{"compound": "FeIn2S4", "space_group": "I-4", "system": "-1.5% biaxial strain in the (110) plane", "method": "r²SCAN", "net spin moment [μ_B/atom]": 0.57}
{"compound": "Sn3Ge12Si", "space_group": "P3m1", "method": "GFN1-xTB (tight binding)", "Hill shear modulus [GPa]": 25.15, "Young's modulus (Voigt–Reuss–Hill average) [GPa]": 66.95, "c11 [GPa]": 97.68, "c12 [GPa]": 50.64, "c13 [GPa]": 44.74, "c33 [GPa]": 118.9}
{"compound": "N3Rb", "space_group": "R-3m", "method": "GW (G0W0 from HSE06)", "calculated band gap Eg [eV]": 7.06}
{"compound": "CuPdV3", "space_group": "I4mm", "method": "GGA-PBEsol", "ΔEf [eV per atom]": -0.11}
{"compound": "LaSc3As4Se4", "space_group": "Pm", "system": "+0.75% biaxial strain in the (010) plane", "method": "N12", "E_strained − E_unstrained [meV atom⁻¹]": 0.775, "mean in-plane stress σ∥ (positive = tensile) [GPa]": 1.006}
{"compound": "Ru4RhNi", "space_group": "P3m1", "system": "at 7.5 GPa", "method": "r²SCAN", "V/N [Å³ per atom]": 12.8}
{"compound": "SiGe7", "space_group": "P-4m2", "system": "at 4.5 GPa", "method": "GFN1-xTB (tight binding)", "V/N [Å³ per atom]": 22.8}
{"compound": "wurtzite CdO", "space_group": "P63mc", "method": "GGA-PBEsol", "unit cell dimension a [Å]": 3.635, "c [Å]": 5.669, "theoretical density [g/cc]": 6.574, "avg. NN distance rNN [Å]": 2.189, "shortest O–X distance (X in the first shell) [Å]": 2.189, "maximum distance from O to its first-shell neighbors [Å]": 2.213, "experiment": "CdO (halite type, Fm-3m): density 8.21 g/cm³"}